Computed values

At the Meep, on r2SCAN with the gap of HSE06 level, ZrNb3O6 (R-3) (gap: HSE06, wavelength: 331, period: 91, width: 27, height: 136) shows a wire-grid PER at 331 nm of 26.3 dB and a wire-grid polarizer transmittance at 331 nm of 67 %.
At the r2SCAN+U level, rhombohedral LaBiFe$_2$O$_6$ (R3) shows a density of 7.50 g/cm^3 and a decomposition energy (negative if stable) of 14 meV per atom.
According to DFT (PBEsol), cubic W$_2$MoTc (Fm-3m) has a total magnetic moment per atom of 0.00 μ_B/atom.
At the r2SCAN meta-GGA level, orthorhombic Ac$_2$Ti$_2$O$_7$ (Imma) shows a volume per atom of 13.5 Å3/atom.
At the DD-RSH-CAM with spin-orbit coupling level, trigonal CsBe$_2$I$_5$ (P31m) shows a computed energy gap of 5.81 eV.
At the r2SCAN+DMFT at 600 K with a fixed double counting, paramagnetic, with an assumed rate for phonons level, tetragonal MnNi$_8$ (I4/mmm) (double counting: fixed, bands: r2scan, kelvin: 600) (remark: sensitive to the assumed scattering) shows a DMFT Seebeck coefficient at 600 K of -9 uV/K.
At the HSE06 hybrid DFT level, AgAuAs2Te2 (P21) shows a computed smallest valence-to-conduction band separation at the same k-point of 0.26 eV.
At the r2SCAN+U level, orthorhombic AgPb$_2$Zn$_2$GaW$_2$O$_{12}$ (Ibca) shows a computed smallest valence-to-conduction band separation at the same k-point of 2.15 eV.
At the r2SCAN meta-GGA level, cubic Co$_3$Zn (Pm-3m) shows a formation enthalpy of 0.07 eV per atom.
According to r2SCAN, quasi-harmonic to first order, orthorhombic ScSbO$_4$ (Cmmm) has a linear thermal expansion coefficient along the a axis at 300 K (r2SCAN) of 0.5 ×10⁻⁶ K⁻¹, a r2SCAN lattice thermal expansion coefficient (1/b)(db/dT) at 300 K of 6.2 ×10⁻⁶ K⁻¹ and a thermal expansion coefficient along the c axis at 300 K calculated with r2SCAN of 5.7 ×10⁻⁶ K⁻¹.
At the Boltzmann equation in r2SCAN+U level, rhombohedral NiPtO$_3$ (R-3) (temperature: 300) (remark: without scattering by spins) shows an average κ$_{lat}$ (r2SCAN+U, 300 K) of 26.3 W m⁻¹ K⁻¹, a lowest directional κ$_L$ at 300 K (r2SCAN+U, phonon BTE) of 18.76 W m⁻¹ K⁻¹ and a r2SCAN+U Boltzmann-transport phonon thermal conductivity anisotropy factor (highest/lowest direction) at T = 300 K of 1.60.
At the revTPSS level, tetragonal Ca$_4$Nd$_2$Pb$_2$CO (P4/mmm) shows a density of 6.03 g/cm^3 and an electronic DOS g(E$_F$) of 0.10 per eV per atom.